Computed values

1. (11$\bar{2}$0) zirconium mononitride surface (P6$_{3}$/mmc), 11.1 Å thick layer: r²SCAN workfunction 3.86 eV; vs experiment: ZrN (Fm-3m): work function 3.9 eV
2. B20 RuGe (P213), (001) surface, 7.3 Å film: rev-vdW-DF2 workfunction 4.90 eV
3. (110) FePd$_{3}$ surface (Pmmm), 8.9 Å thick layer: GGA-PBE workfunction 4.90 eV
4. AuBi$_{2}$, slab cut parallel to the (111) plane, ~8 Å thick, outermost Bi replaced by Sb: GGA-PBE workfunction 4.46 eV
5. Pt4O4SeS3 (P3m1), sheet, 2 layers: rVV10 (remark: doubtful) workfunction 4.47 eV
6. (111) L12 TiPd$_{3}$ surface, 6.7 Å thick layer: GGA-PBE workfunction 4.89 eV
7. RuNiGe2 (P21/m), (001) surface, 6.3 Å film: GGA-PBEsol workfunction 4.67 eV
8. (110) Ti$_{3}$CoPd$_{2}$Ge$_{3}$ surface (Amm2), 5.3 Å thick layer: GGA-PBE workfunction 4.32 eV
9. (010) Sb$_{4}$Se$_{3}$Te$_{3}$ surface (C2/m), 6.2 Å thick layer: GGA-PBEsol workfunction 4.80 eV
10. (11$\bar{2}$0) Mg$_{4}$AlSb surface (R$\bar{3}$m), 7.0 Å thick layer: GGA-PBEsol workfunction 3.94 eV
11. (110) bcc potassium metal surface, 7.5 Å thick layer: r²SCAN workfunction 2.41 eV; vs experiment: work function 2.39 eV (single crystal, (110) face)
12. (11$\bar{2}$0) RhCo surface (R$\bar{3}$m), 5.3 Å thick layer: GGA-PBE workfunction 4.48 eV